DFT results

isolated system of one neutral boron atom and one neutral zirconium atom, lowest unrestricted SCF solution located / scalar-relativistic r²SCAN / net number of unpaired spins (0.4 Å apart) 1 / net number of unpaired spins (0.45 Å apart) 1 / net number of unpaired spins (0.5 Å apart) 1 / net number of unpaired spins (0.6 Å apart) 1 / net number of unpaired spins (0.7 Å apart) 1 / net number of unpaired spins (0.8 Å apart) 1
isolated system of one neutral calcium atom and one neutral xenon atom, lowest unrestricted SCF solution located / scalar-relativistic PBE0 (remark: unlike r2SCAN's) / net number of unpaired spins (1.2 Å apart) 2 / net number of unpaired spins (1.3 Å apart) 2
isolated system of one neutral argon atom and one neutral potassium atom, lowest unrestricted SCF solution located / scalar-relativistic r²SCAN / net number of unpaired spins (0.5 Å apart) 1 / net number of unpaired spins (0.6 Å apart) 3 / net number of unpaired spins (0.8 Å apart) 3 / net number of unpaired spins (0.9 Å apart) 3 / net number of unpaired spins (1.1 Å apart) 1 / net number of unpaired spins (1.2 Å apart) 1
isolated system of one neutral krypton atom and one neutral molybdenum atom, lowest unrestricted SCF solution located / scalar-relativistic Hartree-Fock (remark: unlike r2SCAN's) / net number of unpaired spins (0.3 Å apart) 0.00 / net number of unpaired spins (1.1 Å apart) 4 / net number of unpaired spins (1.2 Å apart) 4 / net number of unpaired spins (1.3 Å apart) 4 / net number of unpaired spins (1.8 Å apart) 6 / net number of unpaired spins (2 Å apart) 6
isolated system of one neutral chromium atom and one neutral barium atom, lowest unrestricted SCF solution located / scalar-relativistic MP2 (remark: less sure, as one determinant describes the pair poorly; unlike r2SCAN's) / net number of unpaired spins (1.8 Å apart) 0.00
isolated system of one neutral oxygen atom and one neutral argon atom, lowest unrestricted SCF solution located / scalar-relativistic MP2 (remark: unlike r2SCAN's) / net number of unpaired spins (0.15 Å apart) 0.00 / net number of unpaired spins (0.2 Å apart) 0.00 / net number of unpaired spins (0.25 Å apart) 0.00 / net number of unpaired spins (0.3 Å apart) 0.00 / net number of unpaired spins (0.35 Å apart) 0.00
isolated system of one neutral potassium atom and one neutral yttrium atom, lowest unrestricted SCF solution located / scalar-relativistic Hartree-Fock (remark: unlike r2SCAN's) / net number of unpaired spins (0.5 Å apart) 2 / net number of unpaired spins (0.9 Å apart) 4 / net number of unpaired spins (1 Å apart) 4 / net number of unpaired spins (1.1 Å apart) 6 / net number of unpaired spins (1.2 Å apart) 4 / net number of unpaired spins (1.3 Å apart) 2
isolated system of one neutral bromine atom and one neutral iridium atom, lowest unrestricted SCF solution located / scalar-relativistic r²SCAN / net number of unpaired spins (0.8 Å apart) 0.00 / net number of unpaired spins (0.9 Å apart) 0.00 / net number of unpaired spins (1 Å apart) 2 / net number of unpaired spins (1.1 Å apart) 2 / net number of unpaired spins (1.2 Å apart) 2 / net number of unpaired spins (1.3 Å apart) 2